First-principles data

- Br6 Cd1 V2, neutral Br-site vacancy (next to 3 V) in a sheet, 27 atoms per supercell: GGA-PBEsol (remark: not the ground state) CBM depth below vacuum 3.59 eV
- F7 In3 Se1, isolated sheet: GGA-PBEsol (remark: doubtful) CBM depth below vacuum 4.52 eV
- ordered W₀.₂Mo₀.₈S₂ (#8), isolated sheet, 2-layer-thick film: r²SCAN (remark: doubtful) CBM depth below vacuum 4.37 eV
- KAg2VO4 (I-42m), (100) surface, 5.8 Å film: DFT-LDA CBM depth below vacuum 4.41 eV